DFT results

triclinic BiTaO<sub>4</sub>, Ta-site Nb (Nb<sub>Ta</sub>) (site 1 of 2), site fraction 1/4; SevenNet-l3i5 (machine-learned potential); substitutional energy: 1.16 eV
monoclinic YGaCO [C2/m, no. 12]; HSE06; theoretical energy gap: 1.58 eV